First-principles data

Y3In2Te6 in C2/m, No. 12 / r²SCAN+rVV10 / ΔHf: -1.21 eV per atom
HfNbMn4 in P-3m1, No. 164 / DFT-r2SCAN / ΔHf: -0.12 eV per atom
Ca2CuZn3Ge4 in P-4m2, No. 115 / DFT-r2SCAN / ΔHf: -0.37 eV per atom
LiFe2I2Br6 in P-1, No. 2 / r²SCAN+U+rVV10 / ΔHf: -0.65 eV per atom
Ti6PdBi in Pm-3, No. 200 / DFT-r2SCAN / ΔHf: -0.25 eV per atom
CaMg14Ga in Amm2 / DFT-r2SCAN / ΔHf: -0.02 eV per atom
Sc2InGe in P21/m / DFT-r2SCAN / ΔHf: -0.67 eV per atom
C13H11Br2NO3S2 in P-1 / r²SCAN+rVV10 / ΔHf: -0.18 eV per atom
Er2(SO4)3 in Pbcn, No. 60 / DFT-r2SCAN / ΔHf: -2.34 eV per atom
BaSrCo2O6 in P-6m2, No. 187 / r²SCAN+U / ΔHf: -1.93 eV per atom
Sc4C2Bi in R-3m, No. 166 / DFT-r2SCAN / ΔHf: -0.67 eV per atom
C16H4N4Cl4 in P-1, No. 2 / r²SCAN+rVV10 / ΔHf: 0.12 eV per atom
La2Ir2Zn in C2/c / DFT-r2SCAN / ΔHf: -0.73 eV per atom
C2H6CdCl2N10 in P21/c / r²SCAN+rVV10 / ΔHf: -0.21 eV per atom
PrErS3 in P21/m, No. 11 / DFT-r2SCAN / ΔHf: -2.41 eV per atom
MgGaRhO4 in Imma, No. 74 / DFT-r2SCAN / ΔHf: -1.96 eV per atom
Cd2SnAs4 in Pnma, No. 62 / r²SCAN+rVV10 / ΔHf: -0.14 eV per atom
La2AuGaTe5 in Cmc21, No. 36 / r²SCAN+rVV10 / ΔHf: -1.11 eV per atom
Rb4U3O10 in Cmmm / r²SCAN+U / ΔHf: -3.00 eV per atom
Ti2PdCu in P4/mmm, No. 123 / DFT-r2SCAN / ΔHf: -0.30 eV per atom
NaWSbO6 in Imma / DFT-r2SCAN / ΔHf: -2.00 eV per atom
Tl3AsBr6 in P21/c, No. 14 / r²SCAN+rVV10 / ΔHf: -0.74 eV per atom
CaLaMg2 in P4/mmm / DFT-r2SCAN / ΔHf: -0.10 eV per atom
RbCo2As2 in I4/mmm, No. 139 / DFT-r2SCAN / ΔHf: -0.36 eV per atom